silver scandium telluride (AgScTe<sub>2</sub>) (P-3m1, No. 164) was studied in r2SCAN+rVV10, where its Ag root mean square displacement (1D RMSD) at 298 K equals 0.161 Å, its Sc root mean square displacement (1D RMSD) at 298 K equals 0.107 Å and its Te root mean square displacement (1D RMSD) at 298 K equals 0.100 Å. inverse Heusler Fe<sub>2</sub>NiSi was studied in DFT-r2SCAN, where its Fe root mean square displacement (1D RMSD) at 298 K equals 0.062 Å, its Ni root mean square displacement (1D RMSD) at 298 K equals 0.068 Å and its Si root mean square displacement (1D RMSD) at 298 K equals 0.068 Å. Within DFT-r2SCAN, Ca3CuRhO6 (C2/c) is found to have a Ca root mean square displacement (1D RMSD) at 298 K of 0.081 Å, a Cu root mean square displacement (1D RMSD) at 298 K of 0.078 Å, a Rh root mean square displacement (1D RMSD) at 298 K of 0.059 Å and an O root mean square displacement (1D RMSD) at 298 K of 0.088 Å. Within DFT-r2SCAN, Sr2Zn2O2SeS (P3m1) is found to have a Sr root mean square displacement (1D RMSD) at 298 K of 0.097 Å, a Zn root mean square displacement (1D RMSD) at 298 K of 0.104 Å, an O root mean square displacement (1D RMSD) at 298 K of 0.097 Å, a Se root mean square displacement (1D RMSD) at 298 K of 0.094 Å and a S root mean square displacement (1D RMSD) at 298 K of 0.093 Å. Within DFT-r2SCAN, lanthanum scandium sulfide (La<sub>3</sub>ScS<sub>6</sub>) (Pnnm, No. 58) is found to have a La root mean square displacement (1D RMSD) at 298 K of 0.083 Å, a Sc root mean square displacement (1D RMSD) at 298 K of 0.090 Å and a S root mean square displacement (1D RMSD) at 298 K of 0.089 Å. Within DFT-r2SCAN, CaSO<sub>4</sub> (anhydrous calcium sulfate) (P6<sub>4</sub>22, No. 181) is found to have a Ca root mean square displacement (1D RMSD) at 298 K of 0.092 Å, a S root mean square displacement (1D RMSD) at 298 K of 0.087 Å and an O root mean square displacement (1D RMSD) at 298 K of 0.115 Å. barium thulium selenide (BaTm<sub>2</sub>Se<sub>4</sub>) (Pnma, No. 62) was studied in r2SCAN+rVV10, where its Ba root mean square displacement (1D RMSD) at 298 K equals 0.095 Å, its Tm root mean square displacement (1D RMSD) at 298 K equals 0.088 Å and its Se root mean square displacement (1D RMSD) at 298 K equals 0.090 Å. Within DFT-r2SCAN, tetragonal potassium azide is found to have a K root mean square displacement (1D RMSD) at 298 K of 0.142 Å and a N root mean square displacement (1D RMSD) at 298 K of 0.150 Å. Within DFT-r2SCAN, Na<sub>2</sub>HfSi<sub>2</sub>O<sub>7</sub> (P-1, No. 2) is found to have a Na root mean square displacement (1D RMSD) at 298 K of 0.129 Å, a Hf root mean square displacement (1D RMSD) at 298 K of 0.064 Å, a Si root mean square displacement (1D RMSD) at 298 K of 0.066 Å and an O root mean square displacement (1D RMSD) at 298 K of 0.094 Å. Within DFT-r2SCAN, zinc scandium aluminum oxide (Zn<sub>3</sub>ScAlO<sub>6</sub>) (R3m, No. 160) is found to have a Zn root mean square displacement (1D RMSD) at 298 K of 0.080 Å, a Sc root mean square displacement (1D RMSD) at 298 K of 0.068 Å, an Al root mean square displacement (1D RMSD) at 298 K of 0.064 Å and an O root mean square displacement (1D RMSD) at 298 K of 0.074 Å. sodium barium protactinium oxide (NaBa<sub>3</sub>PaO<sub>6</sub>) (R-3c, No. 167) was studied in DFT-r2SCAN, where its Na root mean square displacement (1D RMSD) at 298 K equals 0.132 Å, its Ba root mean square displacement (1D RMSD) at 298 K equals 0.091 Å, its Pa root mean square displacement (1D RMSD) at 298 K equals 0.069 Å and its O root mean square displacement (1D RMSD) at 298 K equals 0.115 Å. Within r2SCAN+rVV10, ordered Ba<sub>0.5</sub>Sr<sub>0.5</sub>Te<sub>0.5</sub>Se<sub>0.5</sub> (R3m, No. 160) is found to have a Ba root mean square displacement (1D RMSD) at 298 K of 0.106 Å, a Sr root mean square displacement (1D RMSD) at 298 K of 0.107 Å, a Te root mean square displacement (1D RMSD) at 298 K of 0.105 Å and a Se root mean square displacement (1D RMSD) at 298 K of 0.106 Å.